First-principles data

According to PBEsol, the (100) face of ordered PtGe0.5Si0.5 (space group Pmn21) (3.6 Å film) has a density of states within about 0.2 eV of the Fermi level of 0.482 states/eV per atom.
At the SevenNet-0 (machine-learned potential) level, a Si-on-As substitution in zinc-blende InAs (1 in 16) shows a substitution energy of 0.88 eV.
According to SevenNet-0 (machine-learned potential), a nanosheet of ordered GaTe0.75Se0.25 has an energy of mixing from GaTe and GaSe as such sheets of 7.319 meV/atom.
At the PBEsol level, the (010) face of FeCoB2 (space group Pmc21) (3.9 Å film) (remark: doubtful: it includes the strain energy of another functional's geometry) shows a surface energy of 3.59 J/m2.
At the HSE06@PBE level, the (11-20) face of ordered ZnS0.5Se0.5 (space group R3m) (5.8 Å film) shows an ionization potential of 6.55 eV.
According to PBEsol, RuVCN (space group P3m1) has a density of states within about 0.4 eV of the Fermi level of 0.541 states/eV per atom.
At the PBE level, ordered Ga0.5Al0.5P0.5Sb0.5 (space group P3m1) shows an elastic constant C44 of 25.95 GPa, a Poisson's ratio (Hill average) of 0.258, a Vickers hardness (empirical estimate) of 4.847 GPa, a longitudinal speed of sound in a polycrystal of 4.934 km/s, a transverse speed of sound in a polycrystal of 2.818 km/s and an elastic Debye temperature of 316.3 K.
At the PBEsol level, a neutral K monovacancy in α-KHF2 (32-atom cell, from the pure elements) shows a formation energy of 6.83 eV.